{"compound": "aqueous-phase [LaCl(OH)(H2O)6]+", "system": "CN 8 dodecahedron, mult. = 1", "method": "B3LYP-D4/C-PCM with 12 explicit outer waters", "mean La–Cl bond distance [Å]": 3.151, "mean La–O(hydroxo) distance [Å]": 2.421, "d_avg(La–OH₂) [Å]": 2.676, "H-bond count with outer waters (solute as donor)": 9, "nHB accepted from outer-shell waters": 9}